Calculated properties

Q: What does HSE06 (relaxed in HSE06) give for Cl on O's site in amorphous In-Zn oxide (In:Zn = 5:1) (remark: a learned potential made the glass; not checked against measurements; some sites trap no further electrons; some of its traps are shallow in r2SCAN, and may ionise in a larger cell)?
A: The standard deviation of the (+1/-1) charge transition level over sites is 0.41 eV.

Q: What does r²SCAN+rVV10 give for Co_5/m-HfO2(-111) with 2.3 terminal OH/nm² and 2.3 bridging OH/nm² (lowest flat-lying form)?
A: The shortest Co-Co distance in the cluster is 2.24 Å, the shortest adsorbate–O(surface) distance is 1.95 Å, the overall charge state of the cluster from Bader charge analysis is 0.57 e, the Hirshfeld net spin population N↑ − N↓ of the cluster is 9.4 μ_B and the E_adh, frozen free-cluster reference (positive = bound) is 5.74 eV.

Q: What does ωB97X-D3(BJ) give for the gas-phase proton-transfer reaction MoO2BrF + HF → MoO2F2 + HBr?
A: The Δ_rS(298 K, 1 bar) is -3.6 J/(mol K) and the ΣZPE(products) − ΣZPE(reactants) is -4.9 kJ/mol.

Q: What does HSE06 ΔSCF on r²SCAN geometries give for an In atom (neighbours O at 2.09, 2.15, 2.16 and 2.21 Å; H at 1.74 Å; nearest metal Zn at 3.12 Å; 1.74 Å from the defect) at an O vacancy holding one H (charge -1; as H on metal; the missing O was bonded to 4 In; nearest metals In at 2.0 Å, In at 2.0 Å, In at 2.5 Å, In at 2.5 Å and Zn at 3.4 Å) in a-In–Ga–Zn–O with cation ratio In:Ga:Zn = 10:1:1 (remark: not checked against measurements; a learned potential made the glass; it may ionize in a larger cell; metals trap two of the electrons, and in HSE06 such forms are almost never as stable as charge +1; without the cell's charged background, about 0.2 eV higher per unit of positive charge)?
A: The ΔBE(In 3d) relative to the In mean in the defect-free film is -0.42 eV.

Q: What does PBEsol + defect scattering theory give for V_Ta–O_i in Ta (space group Im-3m, #229)?
A: The dilute-limit defect resistivity per at.% is 7.54 μΩ cm per at.%.

Q: What does HSE06 on r²SCAN+rVV10 geometries give for HfO2 in the antipolar Pbca structure, dual-substituted on the cation sublattice with 9.38% Sc and 9.38% P (stress-free, one quasi-random Hf26Sc3P3O64 cell) (remark: not checked against measurements)?
A: The top of the occupied states relative to that of the polar Pca2_1 phase, anion-aligned is -0.07 eV and the conduction band edge relative to that of the polar Pca21 phase, with levels aligned at the anions is -0.18 eV.

Task: estimate the r²SCAN result for lattice diffusion of B in fcc Ir (remark: this method missed its lab check).
Answer: relative energy of substitutional B, referenced to the most stable B state there 0.61 eV and interstitial boron energy relative to the most stable boron state there 0.00 eV

Task: estimate the ωB97X-D3(BJ) result for the bimolecular gas-phase insertion step SiF2 + WBr5 → W(SiBrF2)Br4.
Answer: R_W–Br (reacting bond in reactant 1) 2.39 Å, W-Br Mayer BO (reacting bond, reactant 1) 1.20 and Hirshfeld partial charge on the W atom of the first reactant 0.39 e

Task: estimate the r²SCAN result for Cl_i in cubic Sc2O3 (space group Ia-3, #206) (in the lowest form on its migration path) (remark: a rival form or path lies close; not checked against measurements).
Answer: trace of the relaxation volume tensor for q = +1, E_F at the VBM 19.6 Å3 and relaxation volume ΔV_rel of the +1 charge state, Fermi energy at the conduction band edge 21.0 Å3

Task: estimate the rev-vdW-DF2 result for CHCOH adsorbed on Rh(100).
Answer: d_min(C–Rh), adsorbate C to surface Rh 2.06 Å, C–H bond length in the adsorbate 1.10 Å, r(C–C) within the adsorbate 1.43 Å, C–O bond length in the adsorbate 1.36 Å and O–H bond length in the adsorbate 0.98 Å

Q: What does r²SCAN give for an extra Mg atom in amorphous SiOₓ with x = 1.75 (charge 0, mean over cells) (remark: the glass is a bond-switching model)?
A: The total magnetisation at the starting point of the migration path is 0.0 μ_B, the first-neighbor distance of Mg at the starting point of the migration path is 1.83 Å and the strain energy of the glass in the initial state of migration is 8.14 eV.

Q: What does DFT-LDA give for a CdCl2-on-HfSe2 parallel bilayer in the intermediate stacking midway between AbC AbC and AbC BcA (sites lettered from the bottom, anions in capitals, strained to a common lattice) (remark: not checked against measurements)?
A: The E − E(AbC AbC) is 17.87 meV per unit cell, the vdW gap d_vdW (atomic plane to atomic plane) is 3.068 Å and the out-of-plane potential difference (top minus bottom, in vacuum) is 70.0 mV.